Computed values

Q: What does GLLB-SC give for Li5PS4Cl2 [Amm2]?
A: The conduction-band effective mass is 1.21 m_e.

Q: What does MACE-MPA-0 (machine-learned potential) give for monoclinic TaGaN2O [C2/m]?
A: The lowest optical phonon frequency at Γ (imaginary shown as negative) is -99.87 1/cm.

Q: What does PBE+U give for tetragonal OsCo3Gd2Ge4 [P-4m2]?
A: The atomic volume is 16.8 Å³ per atom.

Q: What does PBEsol give for tetragonal Ru2SrBaO6 [P4/mmm] (biaxially strained by -1% in the (100) plane) (remark: doubtful)?
A: The density of states within about 0.2 eV of the Fermi energy is 0.557 states/eV per atom and the maximum local spin moment is 1.079 μ_B.

Task: estimate the r2SCAN result for CdHg2Zn2Te5 [Imm2] (+2.25% uniaxial strain along [100], other dimensions held).
Answer: lowest optical phonon frequency at Γ (imaginary shown as negative) 16.63 1/cm

Task: estimate the PBE result for hexagonal SnGe [P6_3/mmc].
Answer: atomic volume 25.2 Å³ per atom

Q: What does PBE give for tetragonal B2Te5 [I4/m] (remark: doubtful)?
A: The directional harmonic mean hole mass ⟨1/mh*⟩⁻¹ is 0.611 m_e.

Task: estimate the r²SCAN+D3(BJ) result for ZrPtS4 [P2/m] (-0.75% biaxial strain in the (100) plane).
Answer: calculated Eg (direct) 1.109 eV

Q: What does PBE+U give for rhombohedral BaB2MnO6 [R-3c]?
A: The atomic volume is 12.2 Å³ per atom.

Q: What does r2SCAN give for hcp Ta?
A: The density of states within about 0.2 eV of the Fermi energy is 1.210 states/eV per atom and the Fermi velocity averaged over the Fermi surface is 5.066 10⁵ m/s.

Q: What does PET-OMat-S (machine-learned potential) give for Ba2InNbO6 [P4/mmm]?
A: The atomic volume is 15.0 Å³ per atom.

Q: What does PBEsol give for orthorhombic SnSiO4 [Pmn2_1] (biaxially strained by +1.5% in the (100) plane)?
A: The total energy per atom referenced to zero strain is 5.013 meV/atom and the direction-averaged in-plane stress σip (positive for tension) is 5.658 GPa.

Q: What does r2SCAN give for tetragonal GeSc2Se2Te2 [I-4m2] (+2% biaxial strain parallel to (001), zero out-of-plane strain)?
A: The conduction-band effective mass is 0.54 m_e.

Task: estimate the PBEsol result for CdZn2O3 [I-4m2] (on the lattice of MgZn2O3).
Answer: calculated bandgap 0.15 eV

Q: What does MACE-MPA-0 (machine-learned potential) give for orthorhombic Pd2Fe3Re3 [Amm2]?
A: The bulk modulus B0 is 199 GPa.

Task: estimate the r2SCAN result for Cu2AsBr [P3m1].
Answer: density of states within about 0.2 eV of the Fermi energy 0.296 states/eV per atom and Fermi velocity averaged over the Fermi surface 5.803 10⁵ m/s

Task: estimate the PBEsol result for hexagonal Ru6Ge2Si [P-6] (biaxially strained by +0.5% in the (0001) plane).
Answer: atomic volume 13.9 Å³ per atom

Q: What does r2SCAN give for tetragonal Mg2Na2CS [P4mm] (biaxially strained by +1.5% in the (001) plane)?
A: The directional harmonic mean hole mass ⟨1/mh*⟩⁻¹ is 0.910 m_e.

Q: What does PET-MAD-S 1.6+D3(BJ) (machine-learned potential) give for rhombohedral GaScN2 [R-3m] (remark: without LO-TO splitting)?
A: The ω_max(Γ) is 682 1/cm.

Q: What does r2SCAN give for Ti2Hf3Nb2C7 [Imm2] (+1.5% biaxial strain in the (001) plane)?
A: The calculated bandgap is 0.00 eV.

Q: What does MACE-MPA-0 (machine-learned potential) give for tetragonal SnInAg6 [P4/mmm]?
A: The stiffness matrix element C44 is 23.82 GPa, the Poisson's ratio (Voigt–Reuss–Hill average) is 0.383, the longitudinal sound speed in the polycrystalline material is 3.075 km s⁻¹, the polycrystalline shear wave velocity is 1.339 km s⁻¹ and the θD^el is 167.9 K.

Task: estimate the MACE-MPA-0 (machine-learned potential) result for hexagonal AlW6SiC4 [P-6m2] (under uniaxial strain of +2% in the [1-100] direction, other dimensions fixed).
Answer: total energy per atom referenced to zero strain 5.048 meV/atom and uniaxial normal stress (compression negative) 6.476 GPa

Q: What does r2SCAN give for orthorhombic HfGeO4 [Cmmm] (shear strain of +5.4% between the [001] and [100] directions)?
A: The total energy per atom referenced to zero strain is 18.02 meV/atom and the shear component of the stress tensor is 9.818 GPa.

Task: estimate the PBE+SOC result for AgHgI2 [P3m1].
Answer: formation energy -0.20 eV/atom

Q: What does PET-OMat-S (machine-learned potential) give for SnZrWTe6 [P3m1] (remark: doubtful: it includes the strain energy of another functional's geometry)?
A: The formation energy is -0.24 eV/atom.

Task: estimate the MACE-MPA-0+D3(BJ) (machine-learned potential) result for a sheet of Hf2ZrS2Se4 (-1% biaxial strain in its plane).
Answer: total energy per atom referenced to zero strain 2.090 meV/atom and mean normal membrane stress (tension positive) -0.867 N/m

Task: estimate the PBE result for trigonal PdCs2C2 [P-3m1].
Answer: bulk modulus B0 28 GPa

Q: What does revPBE give for hcp Ni (remark: doubtful: it includes the strain energy of another functional's geometry)?
A: The total energy with respect to the face-centered cubic phase is 28.09 meV/atom.

Q: What does SevenNet-0 (machine-learned potential) give for rhombohedral Co3Fe3S8 [R-3m]?
A: The isotropic shear modulus μ (Hill approximation) is 32.90 GPa, the E_Hill is 90.66 GPa, the stiffness matrix element C11 is 156.9 GPa, the stiffness matrix element C12 is 96.02 GPa, the stiffness matrix element C13 is 109.3 GPa and the stiffness matrix element C33 is 176.0 GPa.

Task: estimate the r²SCANh result for rhombohedral In3AlO6 [R3].
Answer: calculated bandgap 3.44 eV

Q: What does PBE give for cubic perovskite AlLaO3 (biaxially strained by -2% in the (111) plane)?
A: The total energy per atom referenced to zero strain is 13.18 meV/atom and the direction-averaged in-plane stress σip (positive for tension) is -9.591 GPa.

Task: estimate the PBEsol result for tetragonal SnBa6SiO10 [I-42m].
Answer: formation energy -2.64 eV/atom